Q: What does r²SCAN+rVV10//rev-vdW-DF2 give for the loss of one H atom from adsorbed NHNH to the Ir(111) surface, leaving NHN* and H* (remark: the same calculation in rev-vdW-DF2 missed its lab check)?
A: The activation energy from the adsorbed reactant is 0.90 eV and the apparent activation energy relative to the gas-phase reactant is -1.51 eV.

Task: estimate the RPBE//rev-vdW-DF2 result for dissociation of cyclo[CH$_2$CH$_2$CH$_2$CH$_2$CH]* into cyclo[CH$_2$CH$_2$CH$_2$CHCH]* and H* on the Al-terminated (001) slab of θ-CuAl$_2$.
Answer: activation energy from the adsorbed reactant 1.10 eV

Task: estimate the r²SCAN+rVV10//rev-vdW-DF2 result for the reaction Ru(Me-amd)2(CO)2* → Ru(Me-amd)2(CO)* + CO* on Ru(0001) precovered with 10.1 H per nm² (1.59 nm² cell, Me-amd: N,N'-dimethylacetamidinate) (remark: the same calculation in rev-vdW-DF2 missed its lab check on clean surfaces' barriers; the search may have missed a lower arrangement of the layer).
Answer: activation energy from the adsorbed reactant 0.33 eV

Task: estimate the r²SCAN+rVV10//rev-vdW-DF2 result for the loss of one H atom from adsorbed CH$_3$NH$_2$ to the Co(0001) surface, leaving CH$_2$NH$_2$* and H* (remark: the same calculation in rev-vdW-DF2 missed its lab check).
Answer: activation energy from the adsorbed reactant 1.02 eV and apparent activation energy relative to the gas-phase reactant -0.15 eV